revPBE+D3(BJ) predicts that ordered Mg0.5Zn0.5O [#166] (+2% biaxial strain in the (0001) plane, other dimensions held) has an E_strain of 8.558 meV atom⁻¹ and a half-trace of the in-plane stress tensor (compression negative) of 7.492 GPa.
PBE gives CsTlF3 [#225] (+0.8% biaxial strain in the (110) plane) an E_strain of 0.053 meV atom⁻¹ and a half-trace of the in-plane stress tensor (compression negative) of 0.295 GPa.
GFN1-xTB (tight binding) predicts that ordered Ga0.75Al0.25As [#38] (+4.5% shear strain between [100] and [010]) has an E_strain of 3.010 meV atom⁻¹ and a tangential stress of 0.915 GPa.
PET-MAD-S 1.6+D3(BJ) (machine-learned potential) gives ordered GaTe0.25Se0.75 [#156] (-3% biaxial strain in the (0001) plane) an E_strain of 17.10 meV atom⁻¹ and a half-trace of the in-plane stress tensor (compression negative) of -3.735 GPa.
GFN1-xTB (tight binding) predicts that ordered MoS1.5Se0.5 [#44] (-1.5% biaxial strain in the (001) plane) (remark: doubtful: it relaxed to a cell whose proportions differ from the given one's by over 8%) has an E_strain of 3.086 meV atom⁻¹ and a half-trace of the in-plane stress tensor (compression negative) of -1.865 GPa.
PBEsol gives HfZrNbN3 [#107] (-1% biaxial strain in the (110) plane) an E_strain of 5.217 meV atom⁻¹ and a half-trace of the in-plane stress tensor (compression negative) of -7.433 GPa.
rigid-ion Morse (force field) gives LiNbO3-type ZnGeO3 [#161] (-2% biaxial strain in the (0001) plane) an E_strain of 11.80 meV atom⁻¹ and a half-trace of the in-plane stress tensor (compression negative) of -10.27 GPa.
revPBE gives rutile TiO2 (+1.5% uniaxial strain along [001]) (remark: doubtful: it includes the strain energy of another functional's geometry) an E_strain of -2.209 meV atom⁻¹.
MACE-MPA-0 (machine-learned potential) predicts that Ba2SrTi3O9 [#65] (+2.4% uniaxial strain along [100]) has an E_strain of 5.940 meV atom⁻¹ and a uniaxial tensile stress (negative in compression) of 6.088 GPa.
MACE-MPA-0 (machine-learned potential) predicts that HfTiV2Si4 [#6] (+1.5% shear strain between [100] and [010]) has an E_strain of 0.971 meV atom⁻¹ and a tangential stress of 1.437 GPa.
PET-OMat-S (machine-learned potential) gives AuCrTe2 [#164] (+2% biaxial strain in the (11-20) plane, other dimensions held) an E_strain of 7.414 meV atom⁻¹ and a half-trace of the in-plane stress tensor (compression negative) of 2.400 GPa.
GFN1-xTB (tight binding) predicts that NaMo3Se3 [#176] (-1.5% biaxial strain in the (11-20) plane) has an E_strain of 4.153 meV atom⁻¹ and a half-trace of the in-plane stress tensor (compression negative) of -2.390 GPa.